the gas-phase reaction Hf(NMe2)3(hfac) → Hf(NMe2)3 + hfac (hfac: hexafluoroacetylacetonato) was studied in PBE0-D3(BJ) (remark: not checked against measurements), where its bond dissociation enthalpy at 298 K equals 536.7 kJ/mol and its reaction entropy at 298 K and 1 bar equals 231 J/(mol K).
the gas-phase reaction Se(nPr)Cl → SeCl + nPr was studied in ωB97M-V//PBE0-D3(BJ), where its bond dissociation enthalpy at 298 K equals 255.9 kJ/mol, its Gibbs energy of reaction at 298 K and 1 bar equals 205 kJ/mol, its Gibbs energy of reaction at 500 K and 1 bar equals 170 kJ/mol and its Gibbs energy of reaction at 700 K and 1 bar equals 135 kJ/mol.
Within r²SCAN-D4//PBE0-D3(BJ), the gas-phase reaction ZrF4(SMe2) → ZrF4 + Me2S (remark: not checked against measurements) is found to have a bond dissociation enthalpy at 298 K of 70.0 kJ/mol.
Within ωB97M(2)//PBE0-D3(BJ), the gas-phase reaction GaHEt2 → GaHEt + Et (remark: not checked against measurements) is found to have a bond dissociation enthalpy at 298 K of 299.5 kJ/mol.